When CaBNO₅ [P3₁21] is calculated with GGA-PBEsol, the formation energy from the elements is -1.70 eV atom⁻¹.
When Cd₆TiO₈ [Fm3̄m] is calculated with r²SCAN, the volume per atom is 13.6 Å3/atom.
We ran HSE12 on Sr₄AuIn₃ [Pmm2] and found that its density of states N(E) averaged over approximately EF ± 0.2 eV is 0.503 states/eV per atom.
When KLaHfTiO₆ [F4̄3m] is calculated with GGA-PBEsol, the calculated energy band gap is 2.40 eV.
When TaMn₂Ga [P4/mmm] (under biaxial strain of +1.2% in the (001) plane) is calculated with rMS-RPBEl, the volume per atom is 13.3 Å3/atom.
We ran DFT-LDA on a free-standing 2D crystal of Ge₂Bi₂Se₅ (in-plane εxx = εyy = -0.5%) and found that its electron affinity is 5.00 eV.
When Ta₂TiO₆ [C2/m] (C2/m ordering, 33% unlike pairs) is calculated with HSE, the largest on-site spin moment is 0.826 μB.
When La4PdO7 [C2/m] is calculated with GW (G0W0 from r2SCAN), the calculated energy band gap is 2.09 eV.
When Mo₃Ti₂Se₇Te₃ [P3m1] is calculated with r2SCAN+rVV10, the volume per atom is 22.6 Å3/atom.
When TaW2Pb [Ama2] is calculated with vdW-DF-cx (remark: doubtful: it includes the strain energy of another functional's geometry), the formation energy from the elements is 0.59 eV atom⁻¹.
We ran r²SCAN on Rb₂TiClBr₅ [I4mm] and found that its formation energy from the elements is -1.88 eV atom⁻¹.
When AlB2-type molybdenum diboride (under biaxial strain of +3% in the (112̄0) plane) is calculated with optB88-vdW, the calculated energy band gap is 0.00 eV. In experiments on unstrained MoB2 (hexagonal, P6/mmm), the band gap is 0 eV (metallic, no gap).
When V₂ReAl [P4₂/mmc] is calculated with PET-OMat-S (machine-learned potential), the formation energy from the elements is -0.27 eV atom⁻¹.
When AlGaS₂Te [P4₃] is calculated with DFT-LDA, the directionally averaged hole effective mass (harmonic mean) is 1.563 m_e.
We ran MACE-MPA-0 (machine-learned potential) on EuAgTeF [P4/nmm] (+3% uniaxial strain along [110], other dimensions held) and found that its E_strained − E_unstrained is 4.932 meV per atom and its tension-positive uniaxial stress is 2.162 GPa.
We ran GGA-PBEsol on chalcopyrite zinc silicon arsenide [I4̄2d] (under biaxial strain of -1.2% in the (110) plane) and found that its volume per atom is 21.0 Å3/atom.
When Sr₂CN₂Cl₂ [P3̄m1] is calculated with HSE, the calculated energy band gap is 4.75 eV.
When Bi₆O₈Te [R3̄] is calculated with HLE16 (remark: doubtful), the directionally averaged hole effective mass (harmonic mean) is 1.890 m_e.
We ran DD-r2SCANH on C₂₃H₁₁F₅Te₂S₂ [P1̄] and found that its calculated energy band gap is 2.75 eV.
When Fe₅Al₄Ge [P4/mmm] is calculated with MACE-MPA-0 (machine-learned potential), the C44 is 133.3 GPa, the Poisson's ratio (Hill) is 0.239, the polycrystalline longitudinal sound velocity is 6.479 km s⁻¹, the transverse elastic wave velocity in the polycrystal is 3.795 km s⁻¹ and the θD from elastic constants is 552.4 K.
We ran r²SCAN on SrRuTeO₆ [P312] (under biaxial strain of -1.5% in the (0001) plane) and found that its largest on-site spin moment is 1.287 μB, its E_strained − E_unstrained is 5.917 meV per atom and its average in-plane normal stress (+ tensile, − compressive) is -4.486 GPa.
We ran HSE on fluorite-type iron disilicide (under biaxial strain of +1% in the (111) plane) and found that its density of states N(E) averaged over approximately EF ± 0.2 eV is 0.585 states/eV per atom and its average vF is 6.741 10⁵ m/s.
We ran MS-B86bl on Re₅Si [Cmmm] and found that its density of states N(E) averaged over approximately EF ± 0.2 eV is 0.992 states/eV per atom.
When Mg₂Cd₂ZnTe₅ [Imm2] is calculated with GGA-PBEsol, the polycrystalline longitudinal sound velocity is 3.465 km s⁻¹, the transverse elastic wave velocity in the polycrystal is 1.691 km s⁻¹ and the θD from elastic constants is 177.1 K.
We ran r²SCAN on UPt₄Cu [F4̄3m] and found that its volume per atom is 17.1 Å3/atom.
When Nb₃Co₂Cu₂ [I4/mmm] (at 3 GPa) is calculated with r²SCAN, the spin polarization near the Fermi level is 30.07 %.
When Co₄AgNi [P6̄m2] is calculated with GGA-PBEsol, the compression modulus is 200 GPa.
We ran r²SCAN on Rb₃NbCO₈ [Cm] and found that its formation energy from the elements is -1.90 eV atom⁻¹.
When AgHg₂LaBi₂ [P3̄m1] is calculated with HSE12s, the calculated energy band gap is 0.00 eV.
When Y₂Cr₂Si₃ [C2/m] is calculated with r²SCAN, the crystal density is 4.564 g/cm³, the mean nearest-neighbour (NN) spacing is 2.519 Å, the unit cell dimension a is 9.597 Å, the unit cell dimension b is 4.040 Å, the lattice constant c is 7.683 Å and the conventional unit-cell parameter β is 116.6 degrees.
When Ta₂CoAl₃ [P6₃/mmc] is calculated with optB88-vdW (remark: doubtful: it includes the strain energy of another functional's geometry), the formation energy from the elements is -0.38 eV atom⁻¹.
We ran GGA-PBEsol on Ga₄NAs₂Sb [R3m] and found that its volume per atom is 21.1 Å3/atom.